DFT results

With HSE06, we obtain for In on P's site in zinc-blende InP (space group F-43m) (charge 0, spin 1, about C3v symmetry, nucleus: P with 4 In at 2.56 to 2.57 Å, 4.19 Å from the atom with the most spin, mean of 6 alike) (remark: the isotropic part lacks core polarization) a ³¹P principal hyperfine coupling constant (smallest in magnitude) of 27.5 MHz, an intermediate-magnitude principal value of the ³¹P hyperfine tensor of 28.3 MHz and a ³¹P HFC Azz (principal value of largest magnitude) of 63.3 MHz.
With HSE06, we obtain for the Zn-vacancy pair (Zn_{Ga}–V_{P}) in zinc-blende GaP (space group F-43m) (charge +1, spin 1/2, about C3v symmetry, nucleus: P with 4 Ga at 2.36 Å, 5.79 Å from the atom with the most spin, mean of 6 alike) (remark: this charge is never the stable one; the isotropic part lacks core polarization) a ³¹P principal hyperfine coupling constant (smallest in magnitude) of 14.4 MHz, an intermediate-magnitude principal value of the ³¹P hyperfine tensor of 15.1 MHz and a ³¹P HFC Azz (principal value of largest magnitude) of 18.6 MHz.
Calculations on the P-Sc pair (P_{Si}–Sc_{Si}) in 4H-SiC (4H polytype, charge +1, spin 1/2, on the quasi-cubic site of Si and the quasi-cubic site of Si, about C1 symmetry, nucleus: P with 4 C at 1.75 to 1.83 Å, part of the defect, 5.14 Å from the atom with the most spin) with HSE06 (remark: the isotropic part lacks core polarization) yield a ³¹P principal hyperfine coupling constant (smallest in magnitude) of 1.03 MHz, an intermediate-magnitude principal value of the ³¹P hyperfine tensor of 1.09 MHz and a ³¹P HFC Azz (principal value of largest magnitude) of 1.99 MHz.